First-principles data

When Gd4Cr4SiO20 (I4_1/amd) is calculated with DFT-r2SCAN, the average volume per atom is 13.8 A^3/atom.